Within transition-state theory on rev-vdW-DF2//r²SCAN+rVV10, the reaction Hf(NEtMe)4 → C12H31HfN4* + H* (by C-H scission; Hf(NEtMe)4 = tetrakis(ethylmethylamido)hafnium) at a full inhibitor layer of acetic acid (bound by AcOH → C2H3O2* + ½ H2; 7.6 per nm²), less one molecule per cell, on Ru(0001) (clean surface) (1.57 nm² cell, gas at 10 Pa) (remark: not checked against measurements; assumes that the H is carried off; with estimated vibrations) is found to have a common logarithm of the net per-site reaction rate in s⁻¹ at 150 °C, competition from other reactions ignored of -13.5, a common logarithm of the net per-site reaction rate in s⁻¹ at 250 °C, competition from other reactions ignored of -12.3 and a common logarithm of the net per-site reaction rate in s⁻¹ at 350 °C, competition from other reactions ignored of -11.4.

Within transition-state theory on HSE06-D3(BJ)//r²SCAN+rVV10, the reaction O-H* + MoOCl4 → O-MoCl4(OH)* on a-SiO2 with a surface OH coverage of 4.1 per nm² (1.45 nm² cell, gas at 10 Pa) (remark: r2SCAN+rVV10 missed its lab check on sticking probabilities; one patch of a glass that a learned potential made; the product can fall back, so it assumes a further step that takes 1 s; the product is barely a minimum; the slab has a lower form; with estimated vibrations) is found to have a common logarithm of the net per-site reaction rate in s⁻¹ at 150 °C, competition from other reactions ignored of -13.3, a common logarithm of the net per-site reaction rate in s⁻¹ at 250 °C, competition from other reactions ignored of -13.5, a common logarithm of the net per-site reaction rate in s⁻¹ at 350 °C, competition from other reactions ignored of -13.6 and a common logarithm of the net per-site reaction rate in s⁻¹ at 450 °C, competition from other reactions ignored of -13.7.

Within transition-state theory on r²SCAN+rVV10, the reaction [C5H14NSi]* + Mo(NtBu)2(NMe2)2 → NMe2* + [C5H14NSi]Mo(NtBu)2(NMe2)* (Mo(NtBu)2(NMe2)2 = bis(tert-butylimido)bis(dimethylamido)molybdenum) at a full inhibitor layer of (dimethylamino)trimethylsilane (bound by SiMe3(NMe2) → SiC5H14N* + ½ H2; 2.0 per nm²) on W(110) (clean surface) (1.48 nm² cell, gas at 10 Pa) (remark: not checked against measurements; the product can fall back, so it assumes a further step that takes 1 s; with estimated vibrations) is found to have a common logarithm of the net per-site reaction rate in s⁻¹ at 150 °C, competition from other reactions ignored of -23.7, a common logarithm of the net per-site reaction rate in s⁻¹ at 250 °C, competition from other reactions ignored of -20.6 and a common logarithm of the net per-site reaction rate in s⁻¹ at 350 °C, competition from other reactions ignored of -19.8.

The reaction N-H* + HfCl4 → N-HfCl3* + HCl at a full inhibitor layer of hexafluoroacetylacetone (enol) (bound by Hhfac + NH2* → C5HO2F6* + NH3; 1.7 per nm²), less one molecule per cell, on amorphous Si3N4 with 4.3×10¹⁴ cm⁻² NH2 and 4.3×10¹⁴ cm⁻² NH (1.16 nm² cell, gas at 10 Pa) was studied in transition-state theory on optB88-vdW//r²SCAN+rVV10 (remark: not checked against measurements; an unconfirmed saddle; its edge-sharing tetrahedra may be unusually reactive; one patch of a glass that a learned potential made; the slab has a lower form; with estimated vibrations), where its common logarithm of the net per-site reaction rate in s⁻¹ at 150 °C, competition from other reactions ignored equals -3.1, its common logarithm of the net per-site reaction rate in s⁻¹ at 250 °C, competition from other reactions ignored equals 0.2 and its common logarithm of the net per-site reaction rate in s⁻¹ at 350 °C, competition from other reactions ignored equals 2.3.